Simulation summary

We ran r2SCAN+rVV10 on TiO2(100) [P42/mnm] covered by fcc Al(111) (remark: this method failed a lab check: work of separation) and found that its W_sep is 1.15 J/m^2.
When cubic ScAs(100) covered by fcc Pt(100) is calculated with r2SCAN+rVV10, the W_sep is 3.36 J/m^2, the shortest nearest-neighbor distance across the interface is 2.67 Å and the contact potential difference Φ(film) − Φ(substrate) is 1.50 eV.
When P-421m BaS3(001) on Fm-3m Rb2TeCl6(100), fit 2 is calculated with r2SCAN+rVV10, the W_sep is 0.250 J/m^2, the shortest nearest-neighbor distance across the interface is 3.21 Å and the interfacial dipole shift is 2.16 eV.
When orthorhombic CrB(111) covered by α-Ti3SiC2(0001) is calculated with r2SCAN+rVV10, the W_sep is 5.58 J/m^2, the shortest nearest-neighbor distance across the interface is 2.20 Å and the contact potential difference Φ(film) − Φ(substrate) is -0.274 eV.